Simulation summary

With PBE, we obtain for BaSr2Ru3O9 (barium strontium ruthenium oxide) [P4/mmm, No. 123] a spin polarization near the Fermi level of -6.29 %.
Calculations on orthorhombic BaTiO3 ((001) biaxial strain, ε∥ = -2.4%, ε⊥ = 0) with PBEsol yield an E_strain of 19.95 meV/atom and a direction-averaged in-plane stress σip (positive for tension) of -10.77 GPa.